First-principles data

We ran r²SCAN on the (10-17) surface of calcite LuBO3 (R-3c) and found that its E_surf is 1.2 J/m^2. We ran r²SCAN on the cubic ordered Mg0.75Zn0.25S (110) surface (P-43m, No. 215) and found that its E_surf is 0.6 J/m^2. When tetragonal Pd-Cu-Ag-Au compound Pd3Cu21Ag2Au10 (P4/mmm, No. 123) is calculated with r²SCAN, the magnetic moment is 0.0 μB per atom. When AcAl2 (I41/amd) is calculated with r²SCAN, the mean E_vac for a set of vacancies is 2.09 eV. When tetragonal CeCmO4 (P4/mmm, No. 123) is calculated with r²SCAN, the E_form is -3.4 eV per atom. We ran r²SCAN on orthorhombic Mn2As (dimanganese arsenide) (Pnma, No. 62) and found that its ρ is 6.67 g/cm3, its energy above the convex hull of competing phases is 29 meV per atom, its cohesive energy of the solid is 3.44 eV per atom and its density of states at the Fermi level is 0.31 per eV per atom. When MgZr2N3 (I4/mmm) is calculated with r²SCAN, the shear modulus μ is 166 GPa and the Young's modulus E is 403 GPa. When Rb3LiMg4Te4Br4 (P-43m) is calculated with r2SCAN+rVV10, the magnetic moment is 0.0 μB per atom. When Mg2ZnBeTe4 (Cm) is calculated with r2SCAN+rVV10, the E_form is -0.7 eV per atom. We ran r2SCAN+U+rVV10 on monoclinic Mo9O23F8 (Pc, No. 7) and found that its shear modulus μ is 30 GPa and its Young's modulus E is 72 GPa. We ran r²SCAN on BaLaMgRuO6 (I-4) and found that its magnetic moment is 0.0 μB per atom. We ran r2SCAN+D4 on orthorhombic BiSbTeS2 (Pnma, No. 62) and found that its bulk elastic modulus is 31 GPa. We ran r2SCAN+rVV10 on the monoclinic Al17O21N3 (21-1) surface (Cm, No. 8) and found that its E_surf is 2.1 J/m^2. We ran r²SCAN on triclinic TcMoW2TaO15 (P-1, No. 2) and found that its ρ is 5.82 g/cm3, its energy above the convex hull of competing phases is 23 meV per atom and its cohesive energy of the solid is 6.09 eV per atom. When rhombohedral Na2SrGeSb2P6O24 (R3, No. 146) is calculated with r²SCAN, the E_form is -2.2 eV per atom. We ran r²SCAN on the triclinic silver vanadium tungsten oxide AgVWO6 (110) surface (P-1, No. 2) and found that its E_surf is 0.5 J/m^2. We ran r²SCAN on cubic scandium indium sulfide Sc2InS4 (Fd-3m, No. 227) and found that its bulk elastic modulus is 58 GPa. When monoclinic gadolinium gallium telluride Gd4GaTe3 (P2/c, No. 13) is calculated with r²SCAN, the bulk elastic modulus is 57 GPa. We ran r²SCAN on the (10-14) surface of ScInTe2 (R-3m) and found that its work function is 3.6 eV. We ran r²SCAN on trigonal scandium magnesium nitride Sc6MgN2 (P-3m1, No. 164) and found that its average surface energy of the equilibrium crystal shape is 1.13 J/m^2, its fractional area of the dominant set of symmetry-equivalent faces on the Wulff polyhedron is 35 %, its flatness of the equilibrium crystal shape is 1.48, its elongation of the equilibrium crystal habit is 1, its degree of sphericity of the equilibrium crystal habit is 0.88 and its formation energy ΔEf for a 5 nm crystallite is -0.784 eV per atom. We ran r²SCAN on the rhombohedral indium tantalum oxide In2Ta4O11 (10-14) surface (R-3c, No. 167) and found that its ionization potential is 5.1 eV. When monoclinic Ti2InLaSb2O12 (P2/c, No. 13) is calculated with r²SCAN, the shear modulus μ is 59 GPa and the Young's modulus E is 156 GPa. When orthorhombic WSeS (tungsten sulfoselenide) (Pnnm, No. 58) is calculated with vdW-DF3-opt2, the average volume per atom is 19 Å3/atom. We ran r²SCAN on the orthorhombic CsGeOF (110) surface (Pna21, No. 33) and found that its ionization potential is 2.9 eV. When the trigonal Ag-Cd-Al compound Ag3CdAl2 (0001) surface (P3m1, No. 156) is calculated with r²SCAN, the E_surf is 0.7 J/m^2. We ran r2SCAN+U on Ba4HgFe3(SO4)8 (P-3) (remark: the magnetic order is undecided) and found that its magnetic moment is 0.1 μB per atom. When monoclinic chromium titanium tungsten oxide Cr3Ti2WO16 (P21/m, No. 11) is calculated with r2SCAN+rVV10, the ρ is 3.90 g/cm3, the energy above the convex hull of competing phases is 25 meV per atom and the cohesive energy of the solid is 5.66 eV per atom. When monoclinic Sn2In4Hg2SeS11 (C2/m, No. 12) is calculated with r2SCAN+rVV10, the E_form is -0.6 eV per atom. We ran r2SCAN+rVV10 on the tetragonal barium tin oxide Ba3SnO5 (100) surface (P4/mmm, No. 123) and found that its E_surf is 1.1 J/m^2. We ran r²SCAN on YSc2AlO6 (Cmc21) and found that its magnetic moment is 0.0 μB per atom. We ran r²SCAN on orthorhombic ordered Zr0.5Ti0.5Ni (Amm2, No. 38) and found that its E_form is -0.4 eV per atom. When cubic Al16GeAs15 (I-43m, No. 217) is calculated with r²SCAN, the shear modulus μ is 35 GPa and the Young's modulus E is 90 GPa.